DFT results

Crystal, Symmetry, Functional, Average distance from Ga to its 3 nearest neighbors [angstrom]
Ag₂Ga₂S₃Te, C2, r²SCAN, 2.303
Zr4Ag4AlGa3, Imm2, r²SCAN, 2.598
K₄Ga₃BC₄, Imm2, r²SCAN, 1.977